1. Si0.5Ge0.5(100)-(2×1) with one H per dimer atom, at an adsorbed HCl amount of 2.4 nm⁻², A = 1.23 nm² per surface cell: r2SCAN+rVV10 (remark: a rebuilt layer, which a real surface needn't reach; from a provisional projection; one random arrangement of the alloy) avg. ICOHP of intact Si–Ge/Si–Si back bonds, before modification, surface Si binding 1 added H -5.48 eV, average ICOHP of intact back bonds to Ge and Si after modification, for surface Si bonded to 1 added H -5.50 eV